First-principles data

Formula  Space group  System  Method  Result
Ca2TiWO6  P21/c  -  r²SCAN+U+rVV10  maximum on-site magnetic moment 0.84 Bohr magnetons; Js 0.00 T; FM stabilisation energy against the most favourable competing order -15 meV per magnetic atom
Rh₂Ge  Pnma, #62  -  OFR2  magnetic moment 0.0 μB/atom
LuOs₃B₂  P6/mmm, #191  -  DFT (r2SCAN)  E_form -0.4 eV per atom
Tl₂PbO₄  Pnma, #62  -  hybrid DFT (HSE06)  E_form -0.7 eV per atom
rubidium molybdate (Rb₂MoO₄)  C2/m, #12  -  DFT (r2SCAN)  magnetic moment 0.0 μB/atom
kappa-Co3AlC  Pm-3m  (100) surface  DFT (r2SCAN)  surface energy 2.0 J m⁻²
GdIBr₂  C2/m, #12  -  r²SCAN+rVV10  maximum on-site magnetic moment 6.97 Bohr magnetons; Js 0.00 T; FM stabilisation energy against the most favourable competing order -2 meV per magnetic atom
LiLaPd₂  Pmmn, #59  -  DFT (r2SCAN)  magnetic moment 0.0 μB/atom
full-Heusler Fe₂TiSi  -  -  r²SCANh  V/N 11 Å³ per atom
Sr7Mg16CrP16  C2/m  -  r²SCANh  mass density 2.83 g/cm³; E_compound − E_competing phases 41 meV atom⁻¹
TiGa₁₅Bi₈P₈  C2, #5  -  r²SCAN+rVV10  V/N 25 Å³ per atom
SrCd₁₁Zn₄Se₁₆  I4̄2m, #121  -  r²SCAN+rVV10  mass density 5.40 g/cm³; E_compound − E_competing phases 46 meV atom⁻¹; energy of cohesion 2.89 eV per atom